Computed values

formula; symmetry; method; result
scandium iridium oxide (Sc2IrO6); P42/mnm, #136; r²SCAN; average spin moment per Ir atom including induced moments 2.74 Bohr magnetons
thallium cadmium neptunium oxide (Tl3CdNp2O9); P-3m1, #164; r²SCAN; "shortest Np–O bond length 1.97 Å; shortest Cd–O bond length 2.32 Å; shortest Tl–O bond length 2.97 Å"
C20H11Br2NO2; P-1; r2SCAN+rVV10 shifted to the HSE06 gap; "calculated blueshift of the absorption onset from the bandgap 0.07 eV; photon energy at which the direct absorption coefficient reaches 10 μm⁻¹ 2.60 eV; α_dir(589 nm) 0.00 per μm; ideal solar cell efficiency η (thickness L = 0.5 μm, direct absorption) 9.9 %"
Ba2Ag3InSb4; P-4m2; r2SCAN+rVV10; "Ba-site V_zz 1.46 ×10²¹ V/m²; Ba quadrupolar asymmetry parameter η_Q 0.55; modulus of the barium nuclear quadrupole coupling e²Qq/h 8.31 MHz; frequency of the uppermost Ba NQR line 4.35 MHz; In-site V_zz -7.13 ×10²¹ V/m²; In quadrupolar asymmetry parameter η_Q 0.00"
Pd-Cu-Ga compound Pd8Cu2Ga; C2/m, #12; r²SCAN; "⟨q_Bader⟩(Pd) -0.16 e; ⟨q_Bader⟩(Cu) 0.26 e; ⟨q_Bader⟩(Ga) 0.72 e"
La-Pt-In compound LaPtIn5; P4/mmm, #123; r²SCAN; "optical absorption per unit volume of a small spherical particle in water between 400 and 700 nm 15 μm²/μm³; optical absorption per unit volume of a small spherical particle in water between 700 and 1350 nm 4.8 μm²/μm³"
C3H2KN5O5; P21/c, #14; r2SCAN+rVV10; electron eff. mass (3° off the (100) normal) 19 m_0
Pd2Au6Bi; C2/m; r²SCAN; "smallest gold–gold separation d_min 2.80 Å; shortest Pd–Bi bond length 2.84 Å"
GdK3At6; C2, #5; r2SCAN+rVV10; "magnitude of m_s(Gd) with SOC 7.00 Bohr magnetons; total spin mag. moment incl. SO coupling 6.99 μB per formula unit"
calcium titanium fluoride (CaTiF5); C2/c, #15; r2SCAN+U; single-crystal elastic constant C46 -9.3 GPa
vanadium manganese silicide (V5Mn6Si); Cmmm, #65; r²SCAN; "shortest V–Mn bond length 2.54 Å; shortest Mn–Si bond length 2.58 Å"
lithium copper scandium fluoride (LiCuScF6); P42nm, #102; r2SCAN+U; "number of electrons in occupied 3d states per Cu atom 9.1; occupied Cu 3d band center relative to the valence band maximum -2.91 eV; number of electrons in occupied 3d states per Sc atom 1.0; occupied Sc 3d band center relative to the valence band maximum -3.51 eV; number of electrons in occupied 2p states per F atom 5.7; occupied F 2p band center relative to the valence band maximum -2.87 eV"